We ran DD-PBE0 on the F_O defect in amorphous InGaZnO4 (at an O site originally bonded to Ga at 1.88 Å, Zn at 2.06 Å, Ga at 2.15 Å, In at 2.18 Å) (remark: a learned potential made the glass; not checked against measurements; one site in one model; may include the glass's own relaxation) and found that its transition level below conduction band (+1/-1) is -0.72 eV.
When the gas-phase dissociation HfCpBr⁺ → HfBr⁺ + Cp is calculated with ωB97M-V//ωB97X-D3(BJ) (remark: not checked against measurements; spin-contaminated), the dissociation energy at 0 K is 5.08 eV.
When a pair of neutral Li and Ca atoms in vacuum (energies in the center-of-mass system, collision at zero impact parameter, lowest state found) is calculated with scalar-relativistic MP2 (remark: not checked against measurements), the distance of closest approach (at 1 eV) is 2.402 Å, the distance of closest approach (at 3 eV) is 1.866 Å, the distance of closest approach (at 10 eV) is 1.291 Å, the distance of closest approach (at 30 eV) is 0.966 Å, the distance of closest approach (at 100 eV) is 0.644 Å and the distance of closest approach (at 300 eV) is 0.4198 Å.
When the gas-phase ligand-exchange reaction TiI4 + TiCl4 → TiClI3 + TiCl3I is calculated with ωB97M-V//ωB97X-D3(BJ), the Eckart tunneling factor at the highest transition state (100 °C) is 1, the Eckart tunneling factor at the highest transition state (200 °C) is 1, the Eckart tunneling factor at the highest transition state (300 °C) is 1 and the Eckart tunneling factor at the highest transition state (400 °C) is 1.
When ZnMe2 adsorbed on bare Ir(111) (coverage 0.98 per nm², reacted: split into ZnCH3 (on Ir) and CH3 (on Ir), 1 Zn-C bond opened) is calculated with rev-vdW-DF2 (remark: the same calculation in r2SCAN+rVV10 missed its lab check), the reactive adsorption energy from the gas (negative if exothermic) is -2.06 eV.
We ran HSE06 ΔSCF on r2SCAN+rVV10 geometries on an O atom (in CH3O; bonded to C, and to Si of the surface) of reacted MeOH (split into CH3O (on Si) and H (on N)) on pristine (0001) facet of β-phase Si3N4 (surface concentration Γ = 0.67 nm⁻²) (remark: not checked against measurements; the surface is metastable, as it has a lower form; other products may be lower) and found that its core-level O 1s binding-energy shift (relative to O bonded to H and C in gaseous MeOH) is -1.85 eV.
When a Mo atom (in C12H31MoN4; bonded to 4 N, and to O of the surface) of reacted Mo(NtBu)2(NMe2)2 (turned into C12H31MoN4 (with H from the slab, on O)) on amorphous SiO2 with 4.1 OH per nm² (coverage 0.34 per nm²) is calculated with r2SCAN on r2SCAN+rVV10 geometries (remark: one small patch, and a learned potential made the glass; the surface is metastable, as it has a lower form; other products may be lower), the Bader charge of Mo (ground state) is 2.29 e, the Bader charge of Mo (with the core hole, counting its charge) is 1.96 e and the adsorbate's gain of Bader electrons with the core hole (which overstates the charge transfer) is 0.14.
When I41/amd TiO2 (anatase) as a freestanding (112) slab 6 cation layers thick (HCl coverage of 1 per 29 Å² on each side) is calculated with r2SCAN+rVV10 (remark: not checked against measurements), the mean cation Bader charge in cation layer 1 (counted from the surface, mean of both faces) is 2.28 e, the mean cation Bader charge in cation layer 2 (counted from the surface, mean of both faces) is 2.35 e and the mean cation Bader charge in cation layer 3 (counted from the surface, mean of both faces) is 2.36 e.